{"compound": "the reaction Co(Me-amd)2* → Co(Me-amd)* + Me-amd* on Si-terminated CoSi2(111) precovered with 5.4 CH3 per nm²", "system": "1.49 nm² cell, Me-amd: N,N'-dimethylacetamidinate", "method": "harmonic transition-state theory on RPBE//rev-vdW-DF2", "remark": "the surface itself rearranges; an adsorbed state may be short-lived; the barrier may be far too high, as the path may not begin at the reactant's lowest pose; the barrier may be far too high, as the top wasn't joined to the reactant; no saddle, as the path falls straight to the products; may be too fast, as any rise to the separated fragments isn't counted; the reactant is unbound in this method, so this means little", "lg(k_fwd/s⁻¹) at 200 °C": 11.8, "lg(k_fwd/s⁻¹) at 300 °C": 12.0, "lg(k_fwd/s⁻¹) at 400 °C": 12.2}
{"compound": "aqueous-phase reaction between S(O)2(OH)(OOH) and SiH(SiH3)2(OSiH3) forming H2SO4 and Si(OH)(SiH3)2(OSiH3)", "system": "undissociated molecules at 1 mol/L in pure water, no explicit solvent", "method": "PBE0-D3(BJ)/SMD//B3LYP-D4", "remark": "checked against only a few measurements", "Gibbs free energy change for the reaction at 25 °C [kJ/mol]": -445.5}
{"compound": "zinc-blende SiGe", "space_group": "F-43m", "system": "B on Ge's site next to a vacancy of Si, an ordered alloy, charge +1, C3v symmetry, local vibrational mode: the 4th highest of 4, 2-fold degenerate, in a phonon gap", "method": "r²SCAN", "remark": "its lab check passed, but had no case like this", "harmonic frequency [cm⁻¹]": 274, "ω_harm (defect B: ¹¹B → ¹⁰B) [cm⁻¹]": 276}
{"compound": "clean Si(111)-(2×2) adatom reconstruction", "system": "reaction SiH2I2(g) → SiH2I* + I* (dissociative adsorption; SiH2I goes to the Si rest atom and I to the Si adatom) at an adatom and the nearest rest atom (bare Si and bare Si), 1.54 nm² cell", "method": "HSE06-D3(BJ)//r²SCAN+rVV10", "remark": "r2SCAN+rVV10 missed its lab check on barriers", "activation energy from the adsorbed state [eV]": 0.32, "apparent barrier referenced to separated reactants [eV]": -0.60, "energy barrier of the reverse step [eV]": 2.25, "overall activation energy, largest rise from any state to a later one [eV]": 0.32}
{"compound": "antiparallel ZnBr2/SnSe2 heterobilayer (CdI2-type ZnBr2 on top) in AbC BaC stacking", "system": "sites lettered from the bottom, anions in capitals, strained to a common lattice", "method": "optB86b-vdW", "remark": "not checked against measurements; sensitive to the choice of valence shells", "stacking energy with respect to AbC AcB [meV per unit cell]": 2.35, "interlayer separation measured between the facing planes of atoms [Å]": 3.184}
{"compound": "gas-phase protolysis MoHCp(CO)3 + HCOOH → Mo(HCOO)Cp(CO)3 + H2", "method": "ωB97X-D3(BJ)", "entropy of activation at 298 K and 1 bar (singlet pathway, from separated reactants) [J/(mol K)]": -166.0, "ZPVE term in the enthalpy barrier for the singlet channel with respect to infinitely separated reactants [kJ/mol]": -7.4}
{"compound": "gas-phase ligand exchange Ir(EtCp)(cod) + AlCl3 → Ir(cod)Cl + Al(EtCp)Cl2", "system": "cod: 1,5-cyclooctadiene", "method": "collision-limit rate theory on PBE0-D3(BJ)//ωB97X-D3(BJ)", "remark": "not checked against measurements; no saddle was found, and the real rate may be far lower; one step's saddle wasn't found in DFT", "log10 of an upper limit on the rate constant (cm³ molecule⁻¹ s⁻¹) at 100 °C in the high-pressure limit": -28.3, "log10 of an upper limit on the rate constant (cm³ molecule⁻¹ s⁻¹) at 200 °C in the high-pressure limit": -24.0, "log10 of an upper limit on the rate constant (cm³ molecule⁻¹ s⁻¹) at 300 °C in the high-pressure limit": -21.1, "log10 of an upper limit on the rate constant (cm³ molecule⁻¹ s⁻¹) at 400 °C in the high-pressure limit": -19.1}
{"compound": "Ta at the coincidence interface of Ir(111) with Ta-terminated WC-type TaN(0001)", "system": "one solute atom per 1.02 nm², matched at 16:13 surface cells, rotated by 13.9°, TaN strained by 2.7% and 2.7%", "method": "RPBE", "remark": "the same calculation in r2SCAN missed its lab check; an idealized interface, with no sites tried inside the TaN; the conductor would break within itself first", "Rice-Wang strengthening energy per solute atom (positive = strengthening, negative = embrittling), solute remaining on the Ir surface [eV]": -0.34}